Computed values

Co1 Cu1 [No. 194]
functional: PBE
lattice constant a: 2.494 Å
lattice constant c: 8.497 Å
density: 8.885 g/cm³
mean distance to the nearest neighbour: 2.494 Å

Al2 Bi1 O6 Sc1 [No. 146], (0001) plane strained biaxially by +2%
functional: PBE
lattice constant a: 5.378 Å
lattice constant c: 13.22 Å
density: 6.077 g/cm³
mean distance to the nearest neighbour: 1.994 Å
shortest distance from O to its first shell of neighbours: 1.908 Å
longest distance from O to its first shell of neighbours: 2.372 Å

Cu5 Ge2 [No. 166], (0001) plane strained biaxially by -1.2%
functional: PBE
lattice constant a: 4.077 Å
lattice constant c: 20.21 Å
density: 7.926 g/cm³
mean distance to the nearest neighbour: 2.474 Å
shortest distance from Ge to its first shell of neighbours: 2.457 Å
longest distance from Ge to its first shell of neighbours: 2.908 Å

Al1 Bi2 O6 Ru1 [No. 225], P = 8 GPa
functional: PBEsol
lattice constant a: 7.598 Å
density: 9.723 g/cm³
mean distance to the nearest neighbour: 2.030 Å
shortest distance from O to its first shell of neighbours: 1.854 Å
longest distance from O to its first shell of neighbours: 1.945 Å
change in volume: -3.568 %